First-principles data

## NbWSe4 (P-3m1), on the lattice of NbWS4
SCAN results
remark: doubtful
DOS within ~0.4 eV of E_F: 0.379 states/eV per atom

## tetragonal SRO327
LAK results
DOS within ~0.4 eV of E_F: 0.223 states/eV per atom
spin polarisation of the electronic states near the Fermi level: -84.74 %
largest local spin magnetic moment μ_spin: 1.452 μB

## NbTaZrN₃ (C2/c), -0.5% uniaxial strain along [001]
GGA-PBEsol results
DOS within ~0.4 eV of E_F: 0.346 states/eV per atom

## PdSrO₂ (P4/mmm)
GGA-PBE results
remark: doubtful
DOS within ~0.4 eV of E_F: 0.472 states/eV per atom

## TaVCN (P31m), -0.75% uniaxial strain along [11-20]
GGA-PBEsol results
DOS within ~0.4 eV of E_F: 0.603 states/eV per atom
strain-induced change in total energy: 0.903 meV atom⁻¹
uniaxial stress (+ tensile, − compressive): -3.752 GPa

## TiMoS₄ (P3̄m1), +1.5% biaxial strain in the (0001) plane
GFN1-xTB (tight binding) results
remark: doubtful: it relaxed to a cell whose proportions differ from the given one's by over 8%
DOS within ~0.4 eV of E_F: 0.459 states/eV per atom
strain-induced change in total energy: 4.519 meV atom⁻¹
average in-plane stress (σ_xx + σ_yy)/2 (tensile > 0): 2.536 GPa

## NbTaSi₂C₄ (P3m1), P3m1 order with 20% unlike pairs
LDA results
DOS within ~0.4 eV of E_F: 0.304 states/eV per atom

## NbZrO₄ (P2₁/m), at 6 GPa
r²SCAN results
remark: doubtful
DOS within ~0.4 eV of E_F: 0.555 states/eV per atom

## Al₂AgCo (P4/mmm), spins ferromagnetic
r²SCAN results
DOS within ~0.4 eV of E_F: 0.248 states/eV per atom
spin polarisation of the electronic states near the Fermi level: 17.03 %
largest local spin magnetic moment μ_spin: 0.719 μB

## TaNbVN3 (P3m1), at 6 GPa
GGA-PBEsol results
DOS within ~0.4 eV of E_F: 0.298 states/eV per atom

## AuCu3O8 (Amm2)
r²SCAN+rVV10 results
DOS within ~0.4 eV of E_F: 0.491 states/eV per atom

## pentamolybdenum trisilicide (P6₃/mcm)
rSCAN results
DOS within ~0.4 eV of E_F: 0.774 states/eV per atom

## GeSi₇C₇Sn (P3m1), -1% uniaxial strain along [0001]
GGA-PBEsol results
DOS within ~0.4 eV of E_F: 0.129 states/eV per atom
strain-induced change in total energy: 1.513 meV atom⁻¹
uniaxial stress (+ tensile, − compressive): -3.567 GPa

## Ge₈Si₇C (Cm), -0.8% uniaxial strain along [001]
PBE+D3 results
DOS within ~0.4 eV of E_F: 0.079 states/eV per atom

## Co₉Mg₅As₇ (P6̄)
RPBE results
DOS within ~0.4 eV of E_F: 0.716 states/eV per atom

## Hf2S2TeSe (P3m1), -1.2% biaxial strain in the (0001) plane
PBE+D3(BJ) results
DOS within ~0.4 eV of E_F: 0.179 states/eV per atom
strain-induced change in total energy: 2.841 meV atom⁻¹
average in-plane stress (σ_xx + σ_yy)/2 (tensile > 0): -1.445 GPa

## Chevrel phase CaMo₆S₈, -0.8% uniaxial strain along [0001]
GGA-PBEsol results
remark: doubtful
DOS within ~0.4 eV of E_F: 0.456 states/eV per atom

## PbSi₇ (Pm)
GGA-PBEsol results
DOS within ~0.4 eV of E_F: 0.088 states/eV per atom

## IrWO₄ (Pmmm), -1% uniaxial strain along [100]
GGA-PBE results
DOS within ~0.4 eV of E_F: 0.477 states/eV per atom

## Mo₃TaSe₅Te₃ (Pm)
revTPSS results
remark: doubtful: the average over energy may be far from the value at the Fermi level itself, and can even change the other way
DOS within ~0.4 eV of E_F: 0.312 states/eV per atom

## NbTa₂TiO₈ (Immm), at 4 GPa
GGA-PBEsol results
DOS within ~0.4 eV of E_F: 0.511 states/eV per atom

## Cd₃Ag₂Au₃Pd₄ (P3̄m1)
LDA results
DOS within ~0.4 eV of E_F: 0.331 states/eV per atom

## Fe₃MoLi₄P₄ (Amm2), -1% biaxial strain in the (100) plane
LDA results
DOS within ~0.4 eV of E_F: 0.593 states/eV per atom
spin polarisation of the electronic states near the Fermi level: -24.45 %
largest local spin magnetic moment μ_spin: 0.974 μB

## Ni₂CoRu₂Si₁₀ (R3m)
vdW-DF-C09 results
DOS within ~0.4 eV of E_F: 0.350 states/eV per atom